HSE06 on r2SCAN geometries gives a Ga atom (bonded to 4 O; 3.73 Å from the defect) at an O vacancy holding two H (charge +2; as one H on metal and a hydroxyl; the missing O was bonded to 1 In and 2 Ga; nearest metals Ga at 1.9 Å, Ga at 2.1 Å, In at 2.3 Å, Zn at 2.9 Å and Zn at 3.1 Å) in glassy InGaZnO4 (remark: such values missed their lab check; a learned potential made the glass; includes a lasting rearrangement of the glass; the sign means little, as η is near 1) a ⁷¹Ga quadrupole coupling constant (C_Q) of -6.9 MHz.

r²SCAN gives a Ga atom (neighbours O at 1.84, 1.92, 1.97 and 2.02 Å; H at 1.71 Å; nearest metal Ga at 2.87 Å; 1.7 Å from the defect) at an O vacancy holding one H (charge +1; as H on metal; the missing O was bonded to 3 Ga; nearest metals Ga at 1.7 Å, Ga at 1.9 Å, Ga at 2.5 Å, Ga at 3.1 Å and Ga at 3.5 Å) in amorphous Ga2O3 (remark: such values missed their lab check; a learned potential made the glass; the sign means little, as η is near 1) a ⁷¹Ga quadrupole coupling constant (C_Q) of 14.2 MHz and an EFG asymmetry parameter η of 0.97.